With MACE-MPA-0 (machine-learned potential), we obtain for SnSc4O2Se (space group P-6m2, no. 187) (remark: without LO-TO splitting) a highest zone-center phonon frequency of 301 cm⁻¹.